First-principles data

Cu(111) (clean surface), C atom (bonded to O and 2 C, and to Cu of the surface; C-O 1.44 Å, C-C 1.47 to 1.52 Å, C-surface Cu 2.05 Å) of intact adsorbed hexafluoroacetylacetone (enol), adsorbed at a surface density of 1.14 × 10¹⁴ per cm² by PBEsol ΔSCF on r2SCAN+rVV10 geometries (remark: its lab check passed, but had no case like this) => core-level C 1s binding energy (from the Fermi level, calibrated to one measured line) 285.48 eV
hydroxylated α-Al2O3(0001), with 15.3 bridging OH per nm², C atom (in C8H10O2Ru; bonded to 2 H, C and Ru; one of 2 alike) of the adsorbed product of the step Ru(dmbd)(CO)3 → Ru(dmbd)(CO)2* + CO (dmbd = 2,3-dimethylbutadiene), coverage 0.73 per nm² by HSE06 ΔSCF on r2SCAN+rVV10 geometries (remark: its lab check passed, but had no case like this; the product may have lower forms) => core-level C 1s binding energy (from the vacuum level of the adsorbate-free surface, calibrated to one measured line) 288.42 eV
OH-terminated amorphous HfO2 (6.7 OH nm⁻²), C atom (bonded to 2 H, N and C; one of 2 alike) of intact adsorbed trimethyl(pyrrolidino)silane, adsorbed at a surface density of 0.84 × 10¹⁴ per cm² by HSE06 ΔSCF on r2SCAN+rVV10 geometries (remark: its lab check passed, but had no case like this; one small patch, and a learned potential made the glass) => core-level C 1s binding energy (from the vacuum level of the adsorbate-free surface, calibrated to one measured line) 289.97 eV
bare RuAl(110), C atom (in C4F3; bonded to C, and to 2 Ru and Al of the surface) of reacted hexafluorobutadiene (split into 3 × F (on Al and Ru) and C4F3 (on Al and Ru)), coverage 1.00 per nm² by PBEsol ΔSCF on r2SCAN+rVV10 geometries (remark: its lab check passed, but had no case like this; other products may be lower) => core-level C 1s binding energy (from the Fermi level, calibrated to one measured line) 283.55 eV